Crystal, System, Theory, Remark, "O 1s binding energy (referenced to the vacuum level of the adsorbate-free surface, calibrated to one measured line) [eV]", O 1s binding energy shift relative to the substrate peak [eV]
OH-terminated α-cristobalite SiO₂(101) bearing 4.9 single Si–OH groups per square nanometer, "surface O atom (bonded to H and Si, and to Sc of the adsorbate; 0.2 Å above the adsorbate-free surface's top heavy atom) beside intact adsorbed Sc(MeCp)3, surface concentration Γ = 0.61 nm⁻²", PBEsol ΔSCF on r2SCAN+rVV10 geometries, "its lab check passed, but had no case like this; partly dissociated, with a bond stretched by over 18%", 538.73, 0.79